Calculated properties

CaPdF4 (I4/mcm) by HSE06 hybrid DFT -> calculated VBM–CBM gap 3.44 eV
Bi<sub>2</sub>NiO<sub>6</sub> (P321) by r2SCAN+rVV10 -> calculated VBM–CBM gap 0.00 eV